In-Ga-Zn oxide (amorphous, 2:1:2 metal atomic ratio), Ga atom (bonded to 5 O at 1.90 to 2.00 Å), non-defective cell, melt-quench realization 6 by r2SCAN with semicore states (remark: such values missed their lab check; a learned potential made the glass) -> ⁷¹Ga quadrupole coupling C_Q (eQV_zz/h) 13.5 MHz
amorphous Ga$_{2}$O$_{3}$, Ga atom (bonded to 4 O and 1 H; to 5 O without the defect; 1.98 Å from the defect) at an O vacancy holding two H (charge 0; as two H on metals; the missing O was bonded to 3 Ga; nearest metals Ga at 1.7 Å, Ga at 2.1 Å, Ga at 2.9 Å, Ga at 3.2 Å and Ga at 3.5 Å) by HSE06 on r2SCAN geometries (remark: such values missed their lab check; a learned potential made the glass) -> ⁷¹Ga quadrupole coupling C_Q (eQV_zz/h) 32.8 MHz
amorphous oxide of In and Ga in the atomic ratio 1:5, Ga atom (with a share of the trapped electrons; neighbours O at 1.92, 1.92 and 1.92 Å; H at 1.83 Å; nearest metal Ga at 2.45 Å; 1.28 Å from the defect) at an O vacancy holding one H (charge -1; as H on metal; the missing O was bonded to 1 In and 2 Ga; nearest metals Ga at 1.3 Å, Ga at 1.8 Å, In at 2.4 Å, Ga at 3.1 Å and Ga at 3.6 Å) by r²SCAN (remark: such values missed their lab check; a learned potential made the glass; the structure isn't a minimum in HSE06; it may ionize in a larger cell; metals trap two of the electrons, and in HSE06 such forms are almost never as stable as charge +1; the sign means little, as η is near 1) -> ⁷¹Ga quadrupole coupling C_Q (eQV_zz/h) 13.4 MHz, quadrupole asymmetry parameter η 0.99
In-Ga-Zn oxide (amorphous, 1:2:1 metal atomic ratio), Ga atom (bonded to 5 O at 1.83 to 2.26 Å), non-defective cell, melt-quench realization 6 by r2SCAN with semicore states (remark: such values missed their lab check; a learned potential made the glass) -> ⁷¹Ga quadrupole coupling C_Q (eQV_zz/h) -19.3 MHz
amorphous oxide of Ga and Zn in the atomic ratio 1:5, Ga atom (neighbours O at 1.81, 1.83 and 1.86 Å; H at 1.64 Å; nearest metal Zn at 2.88 Å; 1.64 Å from the defect) at an O vacancy holding two H (charge +2; as one H on metal and a hydroxyl; the missing O was bonded to 1 Ga and 3 Zn; nearest metals Ga at 1.7 Å, Zn at 2.1 Å, Zn at 2.1 Å, Zn at 2.3 Å and Zn at 3.4 Å) by r²SCAN (remark: such values missed their lab check; a learned potential made the glass) -> ⁷¹Ga quadrupole coupling C_Q (eQV_zz/h) 10.8 MHz, quadrupole asymmetry parameter η 0.36
In-Ga-Zn oxide (amorphous, 3:1:1 metal atomic ratio), Ga atom (neighbours O at 1.82, 1.83 and 1.84 Å; H at 1.59 Å; nearest metal In at 2.84 Å; 1.59 Å from the defect) at an O vacancy holding one H (charge +1; as H on metal; the missing O was bonded to 2 In, 1 Ga and 1 Zn; nearest metals Ga at 1.8 Å, Zn at 2.3 Å, In at 2.6 Å, In at 2.9 Å and In at 3.1 Å) by r²SCAN (remark: such values missed their lab check; a learned potential made the glass) -> ⁷¹Ga quadrupole coupling C_Q (eQV_zz/h) 16.5 MHz, quadrupole asymmetry parameter η 0.35
amorphous In-Ga-Zn oxide (In:Ga:Zn = 2:1:1), Ga atom (bonded to 5 O; 3.56 Å from the defect) at an O vacancy holding one H (charge -1; as H on metal; the missing O was bonded to 1 Ga and 2 Zn; nearest metals Zn at 1.6 Å, Ga at 1.6 Å, Zn at 2.6 Å, Zn at 2.7 Å and Zn at 3.4 Å) by HSE06 on r2SCAN geometries (remark: such values missed their lab check; a learned potential made the glass; it may ionize in a larger cell; metals trap two of the electrons, and in HSE06 such forms are almost never as stable as charge +1) -> ⁷¹Ga quadrupole coupling C_Q (eQV_zz/h) 16.0 MHz
In-Ga-Zn oxide (amorphous, 1:4:1 metal atomic ratio), Ga atom (bonded to 4 O; 3.50 Å from the defect) at an O vacancy (charge +2; the missing O was bonded to 1 Ga and 2 Zn; nearest metals Ga at 2.2 Å, Zn at 2.4 Å, Zn at 2.6 Å, Ga at 3.2 Å and Ga at 3.5 Å) by HSE06 on r2SCAN geometries (remark: such values missed their lab check; a learned potential made the glass; includes a lasting rearrangement of the glass) -> ⁷¹Ga quadrupole coupling C_Q (eQV_zz/h) 11.0 MHz
In-Ga-Zn oxide (amorphous, 2:1:3 metal atomic ratio), Ga atom (bonded to 5 O; 2.66 Å from the defect) at an O vacancy with one H 3.6 Å away (charge -1; as H on metal; the missing O was bonded to 1 In, 2 Ga and 1 Zn; the metals nearest to the vacant site are Ga at 1.3 Å, In at 1.7 Å, Zn at 2.7 Å, Ga at 3.1 Å and Zn at 3.3 Å) by HSE06 on r2SCAN geometries (remark: such values missed their lab check; a learned potential made the glass; metals trap two of the electrons, and in HSE06 such forms are almost never as stable as charge +1) -> ⁷¹Ga quadrupole coupling C_Q (eQV_zz/h) 26.0 MHz
In-Ga-Zn oxide (amorphous, 1:1:2 metal atomic ratio), Ga atom (neighbours O at 1.82, 1.85 and 1.86 Å; H at 1.65 Å; nearest metal Ga at 3.01 Å; 1.65 Å from the defect) at an O vacancy holding one H (charge +1; as H on metal; the missing O was bonded to 1 Ga and 2 Zn; nearest metals Ga at 1.9 Å, Zn at 1.9 Å, Zn at 2.5 Å, Ga at 3.3 Å and Zn at 3.4 Å) by LAK on r2SCAN geometries (remark: such values missed their lab check; a learned potential made the glass) -> ⁷¹Ga quadrupole coupling C_Q (eQV_zz/h) -9.0 MHz, quadrupole asymmetry parameter η 0.23
In-Ga-Zn oxide (amorphous, 1:1:4 metal atomic ratio), Ga atom (bonded to 4 O; 2.74 Å from the defect) at an O vacancy with one H 3.4 Å away (charge -1; as H on metal; the missing O was bonded to 1 Ga and 2 Zn; the metals nearest to the vacant site are Zn at 1.6 Å, Zn at 1.7 Å, Zn at 2.1 Å, Zn at 2.2 Å and Zn at 3.3 Å) by r²SCAN (remark: such values missed their lab check; a learned potential made the glass; it may ionize in a larger cell; metals trap two of the electrons, and in HSE06 such forms are almost never as stable as charge +1; includes a lasting rearrangement of the glass) -> ⁷¹Ga quadrupole coupling C_Q (eQV_zz/h) 8.8 MHz, quadrupole asymmetry parameter η 0.72
In-Ga-Zn oxide (amorphous, 1:3:6 metal atomic ratio), Ga atom (bonded to 4 O; 2.70 Å from the defect) at an O vacancy holding one H (charge +1; as H on metal; the missing O was bonded to 1 Ga and 3 Zn; nearest metals Zn at 1.7 Å, Zn at 2.1 Å, Ga at 2.7 Å, Zn at 2.7 Å and Ga at 3.5 Å) by LAK on r2SCAN geometries (remark: such values missed their lab check; a learned potential made the glass) -> ⁷¹Ga quadrupole coupling C_Q (eQV_zz/h) 31.1 MHz
amorphous oxide of In and Ga in the atomic ratio 3:1, Ga atom (bonded to 6 O at 1.93 to 2.16 Å), non-defective cell, melt-quench realization 8 by LAK on r2SCAN geometries (remark: such values missed their lab check; a learned potential made the glass) -> ⁷¹Ga quadrupole coupling C_Q (eQV_zz/h) 20.1 MHz
amorphous oxide of In and Ga in the atomic ratio 1:2, Ga atom (bonded to 4 O; 2.60 Å from the defect) at interstitial H (charge +1; as a hydroxyl; nearest metals Ga at 2.6 Å, Ga at 2.6 Å, Ga at 2.7 Å, Ga at 3.1 Å and In at 3.3 Å) by LAK on r2SCAN geometries (remark: such values missed their lab check; a learned potential made the glass; includes a lasting rearrangement of the glass) -> ⁷¹Ga quadrupole coupling C_Q (eQV_zz/h) -28.3 MHz
amorphous oxide of In and Ga in the atomic ratio 1:1, Ga atom (bonded to 4 O; 3.64 Å from the defect) at an O vacancy holding two H (charge 0; as two H on metals; the missing O was bonded to 3 Ga; nearest metals Ga at 1.6 Å, Ga at 2.1 Å, Ga at 2.4 Å, In at 3.3 Å and Ga at 3.4 Å) by HSE06 on r2SCAN geometries (remark: such values missed their lab check; a learned potential made the glass; includes a lasting rearrangement of the glass) -> ⁷¹Ga quadrupole coupling C_Q (eQV_zz/h) 17.2 MHz
amorphous oxide of Ga and Zn in the atomic ratio 5:1, Ga atom (bonded to 5 O at 1.88 to 2.06 Å), non-defective cell, melt-quench realization 3 by LAK on r2SCAN geometries (remark: such values missed their lab check; a learned potential made the glass) -> ⁷¹Ga quadrupole coupling C_Q (eQV_zz/h) 20.5 MHz